Within DFT (PBE), tetragonal ordered Hf0.5Zr0.25Ti0.25S2 (I-42m) is found to have a hole mass (harmonic mean over directions) of 0.528 m_e.

tetragonal ordered Ba0.5Sr0.5TiO3 (P4/mmm) (P = 12 GPa) was studied in DFT-LDA (remark: doubtful), where its hole mass (harmonic mean over directions) equals 1.051 m_e.

Within vdW-DF-cx, tetragonal PbGeO2 (P4/nmm) is found to have a hole mass (harmonic mean over directions) of 1.093 m_e.

trigonal ordered Si0.5Ge0.5 (P-3m1) was studied in DFT (PBEsol), where its hole mass (harmonic mean over directions) equals 0.175 m_e.

Within rev-vdW-DF2, trigonal HfSnS4 (P-3m1) (under uniaxial strain of +1.6% in the [11-20] direction) is found to have a hole mass (harmonic mean over directions) of 0.756 m_e, an energy relative to the unstrained cell of 2.061 meV/atom and a uniaxial stress, positive in tension of 1.886 GPa.

rhombohedral ordered Ga0.5Al0.5N (R3m) ((0001) plane strained biaxially by +1%) was studied in DFT (PBE), where its hole mass (harmonic mean over directions) equals 0.589 m_e, its energy relative to the unstrained cell equals 2.952 meV/atom and its mean in-plane stress, positive in tension equals 4.281 GPa.

monoclinic ordered Al0.5Ga0.5P0.75As0.25 (Pm) (under uniaxial strain of +1.6% in the [100] direction) was studied in DFT (PBEsol), where its hole mass (harmonic mean over directions) equals 0.288 m_e, its energy relative to the unstrained cell equals 2.525 meV/atom and its uniaxial stress, positive in tension equals 2.486 GPa.

monoclinic S2SiO6 (P2_1/c) was studied in DFT-LDA, where its hole mass (harmonic mean over directions) equals 2.381 m_e.

Within DFT (PBEsol), orthorhombic ordered Hf0.5Zr0.5O2 (Pmmn) ((001) plane strained biaxially by -3%, remaining dimensions unchanged) is found to have a hole mass (harmonic mean over directions) of 1.031 m_e, an energy relative to the unstrained cell of 42.10 meV/atom and a mean in-plane stress, positive in tension of -21.34 GPa.

Within TPSS, trigonal ordered CuAl0.5Ga0.5O2 (P-3m1) ((0001) plane strained biaxially by -1%) (remark: doubtful) is found to have a hole mass (harmonic mean over directions) of 3.416 m_e.

Within LAK, AlB3N2P2 (R3m) (at 3 GPa) is found to have a hole mass (harmonic mean over directions) of 0.386 m_e.

Within r2SCAN meta-GGA, trigonal ordered Cd0.25Zn0.75S (P3m1) (under uniaxial strain of +1.2% in the [1-100] direction) is found to have a hole mass (harmonic mean over directions) of 0.546 m_e, an energy relative to the unstrained cell of 0.749 meV/atom and a uniaxial stress, positive in tension of 0.957 GPa.

Within DFT (PBE), rhombohedral Mg3ScGaO6 (R3m) (under +2.25% shear between [1-100] and [0001]) is found to have a hole mass (harmonic mean over directions) of 1.247 m_e.

Sn4Se5S3 (Cm) (+4.5% uniaxial strain along [001]) was studied in DFT-LDA, where its hole mass (harmonic mean over directions) equals 0.732 m_e.

rhombohedral LaSb5O12 (R-3m) ((0001) plane strained biaxially by +2.4%) was studied in revPBE (remark: doubtful), where its hole mass (harmonic mean over directions) equals 2.636 m_e.

Within DFT (PBE), rock-salt CaS (Fm-3m) is found to have a hole mass (harmonic mean over directions) of 0.504 m_e.